Computed values

crystal; space group; case; method; remark; result
CH overlayer on NiSi(010) (mixed Ni/Si termination, b < a < c); -; lateral cell area: 1.16 nm²; rev-vdW-DF2; the surface itself rearranges; "φ (coverage 8.7 nm⁻²) 4.10 eV; adsorbate Bader charge, averaged over the adlayer, at 8.7 adsorbates/nm² -1.45 e; φ (coverage 10.4 nm⁻²) 4.09 eV; adsorbate Bader charge, averaged over the adlayer, at 10.4 adsorbates/nm² -1.43 e; φ (coverage 13.9 nm⁻²) 3.93 eV; adsorbate Bader charge, averaged over the adlayer, at 13.9 adsorbates/nm² -1.22 e"
amorphous InGaZnO4 with 6.9 OH groups/nm²; -; "Cl atom (bonded to Si; one of 2 alike) of intact adsorbed Si2Cl6, coverage = 0.86/nm2"; HSE06 ΔSCF on r2SCAN+rVV10 geometries; "not checked against measurements; one small patch, and a learned potential made the glass; the surface is metastable, as it has a lower form; at best metastable, as a reacted form is lower; a bond of the surface opens"; chemical shift ΔEb of the chlorine 2p3/2 binding energy relative to chlorine bonded to silicon in Si2Cl6 vapour -1.91 eV
CuAu-ordered GaAlAs2; P-4m2; Ag on Al's site, an ordered alloy; DFT-HSE06; -; q_min (lowest stable charge state) -2 e
β-Si3N4(0001) surface with 6.0 NH2/nm² and 6.0 NH/nm²; -; "reaction N-SiH2I* + H → N-SiH2* + HI (ligand's removal by a hydrogen atom; following N-H* + SiH2I2 → N-SiH2I* + HI; the grafted Si is bonded to one NH of the surface), lateral cell size 1.50 nm²"; r2SCAN+rVV10; the saddle may be that of another motion; change in the supercell dipole moment along the outward surface normal from the pre-reaction surface to the TS 0.15 e Å
fully H-covered Si(111) (one terminal H per top Si); -; "F atom (in ClF, which has no bond to the surface; bonded to Cl) of reacted ClF3 (split into ClF (with no bond to the surface) and 2 × F (on Si)), coverage = 0.87/nm2"; r2SCAN on r2SCAN+rVV10 geometries; "other products may be lower; less sure, as electrons probably drifted into a level that the hole pulls down; a charge-transfer final state, so the main line may lie higher"; "Bader charge on core-ionised F, counting the hole's positive charge 0.07 e; Bader electrons gained by the adsorbate upon core-hole creation (overestimates the charge transfer) 0.70"
SiH adsorbed on Si-terminated t-WSi2(112); -; -; rev-vdW-DF2; -; "net QTAIM charge on the adsorbate 0.05 e; adsorption-induced work function change at a coverage of one adsorbate per 1.24 nm² -0.15 eV; top harmonic vibrational frequency of the adsorbed species 2113 cm-1"
isolated neutral N–Pd atom pair; -; b = 0 trajectory on the lowest electronic state found, as a function of relative translational energy; scalar-relativistic MP2; not checked against measurements; "distance of closest approach r0 at E = 1000 eV 0.431 Å; distance of closest approach r0 at E = 3000 eV 0.2793 Å"
O-site N in amorphous Ga-Zn mixed oxide ([Ga]:[Zn] = 1:5); -; mean over sites, Fermi level at the conduction band minimum, against ½N2 and ½O2; DD-PBE0; "a learned potential made the glass; not checked against measurements, and a related check on crystals missed; a single hole may be bound too weakly"; formation energy in charge state 0 4.60 eV